Calculated properties

Cu₂Ge(PO₄)₂(OH)₂·4H₂O (P2₁/c) was studied in r2SCAN shifted to the HSE06 gap, where its refractive index at long wavelengths equals 1.57, its electronic permittivity equals 2.47, its refractive index at 589 nm equals 1.58, its birefringence at long wavelengths equals 0.043, its birefringence at 589 nm equals 0.045 and its Abbe number equals 70.
Within DFT-r2SCAN, LaZn2Ga4 (Cmmm) (remark: metallic, and in good metals electrons carry most of the heat) is found to have a bulk over shear modulus of 2.59, a longitudinal sound speed of 4.04 km/s, a transverse sound speed of 2.04 km/s, a mean sound speed of 2.28 km/s, a Debye temperature of 254 K and a minimum lattice thermal conductivity of 0.63 W/(m K).